| crystal | space group | theory | result |
|---|---|---|---|
| Na4MoSe5 | P1 | r2SCAN | calculated bandgap 0.7 eV |
| (111)-oriented Nb4Mo2AlBi surface | Pmmm | r2SCAN | work function φ 3.8 eV |
| GaTi2SiN5 | C2/c | r2SCAN | calculated smallest valence-to-conduction band separation at the same k-point 1.47 eV |
| ScNb3B8 | P6/mmm | r2SCAN | D_calc 6.09 g/cm3; energy above the lowest-energy combination of other phases 4 meV/atom; cohesive energy 6.94 eV per atom; Fermi-level density of states 0.25 per eV per atom |
| epsilon-tantalum nitride | P-62m | r2SCAN | critical strain at the ideal tensile strength 32 %; ideal tensile strength along the c axis 79.3 GPa |
| Fe21Ti9O40 | P1 | r2SCAN+U | ΔH_f -2.2 eV per atom |
| Zr2SnO5 | P21/m | r2SCAN+rVV10 | cell volume per atom 14 Å3/atom |
| ordered Hg0.5Zn0.5I | I-4m2 | r2SCAN | bulk modulus B_0 10 GPa |